Simulation summary

| Crystal | Symmetry | System | Method | Computed band gap [eV] |
|---|---|---|---|---|
| Al3Te2Se2 | #12 | +1.5% biaxial strain in the (100) plane | DFT-HSE06 | 0.00 |
| Be2Cd3S5 | #44 | on the lattice of Cd3Be2Se5 | TASK | 2.92 |
| MoW5Nb | #42 | +1% biaxial strain in the (010) plane | HSE03 | 0.00 |
| CuCo | #156 | - | DFT-r2SCAN | 0.00 |
| Bi2CdHf6 | #189 | - | DFT-PBEsol | 0.00 |
| LaKBr4 | #123 | - | RS-DDH | 5.22 |
| BaPtTeS6 | P312 | - | DFT-HSE06 | 1.41 |
| ruthenium(VIII) oxide | #121 | - | GW (G0W0 from HSE06) | 5.92 |
| Fe6TiGe4Si2 | #191 | +1.5% uniaxial strain along [1-100] | HSEsol | 0.00 |
| K2RuH6 | P-3m1 | - | DFT-HSE06 | 1.66 |
| ordered Cs0.5Rb0.5BrF2 | #166 | - | DD-r2SCANH | 7.36 |
| SnCd2S2Te | #139 | - | DFT-HSE06 | 0.00 |
| RuCuAl4 | C2/m | - | DFT-HSE06 | 0.00 |
| rock-salt tantalum monocarbide | #225 | -2.4% biaxial strain in the (111) plane | HSE12 | 0.00 |
| Mn2BeMgTe4 | #8 | +4.5% uniaxial strain along [010], other dimensions held | r2SCAN50 | 4.96 |
| HfTa2S2Se4 | #156 | at 4 GPa | EV93 | 0.00 |